First-principles data

hydroxylated α-Al₂O₃(0001) surface with 15.3 bridging OH groups per nm², band of the O-H stretch of hydrogen-bonded OH bonded to two Al (the 4th highest in wavenumber of 4 such; one mode per cell) at the reacting site after the step O-H* + (O)2HfCl2* → (O)3HfCl* + HCl (earlier: HfCl4 binds at O-H and loses Cl as HCl, then the grafted group loses Cl as HCl to another O-H), 1.4 nm² cell by r²SCAN+rVV10 (remark: such values missed their lab check in r2SCAN+rVV10; the product may have lower forms) => harmonic wavenumber 3652 cm-1, harmonic wavenumber with D in place of H 2658 cm-1
Ga-vacancy defect near the interface of a pseudomorphically strained Al₀.₂₅Ga₀.₇₅N epilayer on GaN(0001), 6.2 Å into the GaN from interface 1, the Ga face, (0001), of GaN against Al0.25Ga0.75N, at a site bonded to 4 N by TASK (remark: one site in one model; one charge is only metastable; the defect moves or rebonds away from this site; a broken-symmetry spin state; the same calculation in HSE06 missed its lab check) => transition level above valence band of GaN (+2/+1) -0.33 eV